{"formula": "BSe", "sg": "P-3m1", "case": "two-dimensional crystal, thickness of 2 layers", "xc": "EV93", "effective mass of electrons [mₑ]": 0.38}
{"formula": "BaSrMg2Si2", "sg": "P4mm", "case": "neutral Mg-on-Ba antisite, 24-atom cell", "xc": "DFT-LDA", "density of states within about 0.4 eV of the Fermi energy [states/eV per atom]": 0.199}
{"formula": "Al3AuGe2Y3", "sg": "P31m", "case": "lutetium substitutional on yttrium, site fraction 1/9", "xc": "DFT (PBEsol)", "substitutional energy [eV]": 0.23}
{"formula": "TiWCu", "case": "(100) film, about 8 Å thick (on the ordered crystal's own axes), with Pt for the outermost Cu", "xc": "HSE06 hybrid DFT", "density of states within about 0.2 eV of the Fermi energy [states/eV per atom]": 0.459}
{"formula": "B2 InRh", "case": "germanium substitutional on indium, site fraction 1/16", "xc": "DFT (PBEsol)", "substitutional energy [eV]": 0.40}
{"formula": "ordered Hf0.75Ti0.25S2", "sg": "R-3m", "case": "two-dimensional crystal, thickness of 2 layers", "xc": "HSE06+D3", "CBM depth below vacuum [eV]": 5.32}
{"formula": "(11-20)-oriented ordered In0.75Al0.25As0.5Sb0.5 surface", "sg": "P3m1", "case": "10.9 Å thin film", "xc": "DFT (PBEsol)", "ionization potential [eV]": 4.78}
{"formula": "LaRh2Zn5", "sg": "Immm", "case": "silver substitutional on zinc (9-fold site), site fraction 1/20", "xc": "DFT (PBEsol)", "substitutional energy [eV]": 0.51}
{"formula": "(11-20)-oriented AgF6K surface", "sg": "R-3m", "case": "7.7 Å thin film", "xc": "HSE06 hybrid DFT", "ionization potential [eV]": 11.50}
{"formula": "(100)-oriented ordered Mg0.2Hg0.4Zn0.4Se surface", "sg": "I-4m2", "case": "6.2 Å thin film", "xc": "HISS", "remark": "doubtful: it includes the strain energy of another functional's geometry", "E_surf [J m-2]": 0.37}
{"formula": "C2CrMo3N2", "sg": "P3m1", "xc": "SevenNet-l3i5 (machine-learned potential)", "cell volume per atom [A^3/atom]": 10.0}
{"formula": "Ag3SnSe3", "sg": "R-3", "case": "neutral Ag-on-Sn antisite, 28-atom cell, from the pure elements", "xc": "r2SCAN meta-GGA", "ΔEf [eV]": 0.69}
{"formula": "(11-20)-oriented HfN3NbTi surface", "sg": "P3m1", "case": "6.2 Å thin film", "xc": "HSE06 hybrid DFT", "remark": "doubtful: it includes the strain energy of another functional's geometry", "E_surf [J m-2]": 2.59}
{"formula": "ordered Hf0.5Zr0.25Ti0.25O2", "sg": "C2/m", "case": "neutral missing hafnium atom, relative to the pure elements, supercell of 36 atoms", "xc": "MACE-MPA-0+D3(BJ) (machine-learned potential)", "ΔEf [eV]": 15.27}
{"formula": "BaPZn", "case": "(010) slab, thickness: approx. 12 Å, indexing: ordered cell", "xc": "DFT (PBEsol)", "ionization potential [eV]": 2.98}
{"formula": "Al4Co2CuRu", "sg": "R-3m", "case": "neutral missing aluminum atom (next to 4 Co, 3 Cu and 1 Ru), relative to the pure elements, supercell of 32 atoms", "xc": "HSE06 hybrid DFT", "remark": "doubtful: it includes the strain energy of another functional's geometry", "ΔEf [eV]": 2.56}